First-principles data

formula & symmetry & system & method & isomer shift against InSb (Sb) [mm/s] & quadrupole coupling (Sb) [mm/s] & field gradient Vzz (Sb) [×10²¹ V/m²] & field gradient's asymmetry (Sb) \\
\hline
Tl2BiSbSe4 & Imma & 121Sb Mössbauer spectrum & r2SCAN+rVV10 & -7.76 & -1.07 & 2.43 & 0.07 \\
Cs8Sb2S & No. 71 & 121Sb Mössbauer parameters & r2SCAN+rVV10 & 0.89 & 2.25 & -5.13 & 0.89 \\
Ti5SiSb3 & No. 193 & 121Sb Mössbauer parameters & r2SCAN & 1.81 & 4.52 & -10.3 & 0.66 \\
ScZrNi2Sb2 (scandium zirconium nickel antimonide) & No. 122 & 121Sb Mössbauer parameters & r2SCAN & 2.64 & 0.29 & -0.67 & 0.40 \\